DFT results

At the the study of a defect in HSE06 (with r2SCAN's lattice and size correction) level, a N dopant on an O site in Au2HfMgO4 in #13 shows a defect acceptor charge transition level (CTL) relative to E_V from the HSE06 hybrid functional of 0.12 eV and a deepest defect level from the nearest band edge (HSE06) of 0.12 eV.

At the HSE level, Ba2Cl2CsP in #194 shows a theoretical electronic band gap of 2.05 eV.

According to HSE, ordered Zr0.5Ti0.5SnO3 in #146 has a theoretical smallest direct band-gap energy E_g,dir of 3.26 eV, a theoretical SOC-corrected band gap of 2.78 eV, a volumetric mass density of 4.26 g/cm^3 and an energy relative to competing phases of 71 meV per atom.

According to r²SCAN, Ni4Pt4Cu6Sb5 in I-4 has a volumetric mass density of 11.81 g/cm^3, an energy of cohesion of 4.16 eV/atom and a density of states at the Fermi energy of 0.316 per eV per atom.

According to r²SCAN, GaMo3Si5 in #42 has a heat of formation of -0.38 eV/atom.

At the the study of doping limits (r2SCAN, against HSE06's band edges) level, Bi3Al5O12 in Ia-3d shows an E_pin(p-type) − E_VBM of 0.46 eV and an E_CBM − E_pin for n-type doping of 1.85 eV.

At the r2SCAN+rVV10 level, Ni3Sb4Zr3 in #220 shows a net magnetization of 0.00 μB/atom.

At the r²SCAN level, Al3MoZr2 in #166 (remark: the magnetic order is undecided) shows a largest atomic magnetic moment of 0.12 Bohr magnetons, a saturation magnetisation μ_0M_s of 0.04 T, an abs((N_↑ − N_↓)/(N_↑ + N_↓)) at E_F of 9 % and an energy of the lowest non-ferromagnetic order relative to the ferromagnetic state of 1 meV per magnetic atom.